r2SCAN run on BaCu5Ga2 (Immm) finished: resistivity times mean free path along worst axis = 19.6 ×10⁻¹⁶ Ω m²
r2SCAN run on NbRh3Zn2 (Cmmm) finished: resistivity times mean free path along worst axis = 46.9 ×10⁻¹⁶ Ω m²
r2SCAN run on Zr6C5 (C2/m) finished: resistivity times mean free path along worst axis = 30.6 ×10⁻¹⁶ Ω m²
r2SCAN run on MgAgAu2 (Pmmn) finished: resistivity times mean free path along worst axis = 12.7 ×10⁻¹⁶ Ω m²